Simulation summary

According to hybrid DFT (HSE06), a vacancy of S beside a vacancy of S across the layer in free-standing monolayer 2H-WS2 has a preferred charge state when the Fermi level lies at the middle of the band gap of 0.00 e, a largest stable q (signed) of 0.00 e and a minimum stable defect charge q_min of -1 e.